When Au on Si's site in 4H-SiC (P63mc) (4H polytype, hexagonal (h) Si site, charge -1, 2 unpaired electrons) is calculated with r²SCAN (remark: the force constants are rough; sensitive to a small gap between the defect's levels), the bond-stretching force constant k between Au and its nearest C neighbor is 8.2 eV/Å² and the bond-stretching force constant between gold and each of its 2nd to 4th closest carbon atoms is 6.6 eV/Å².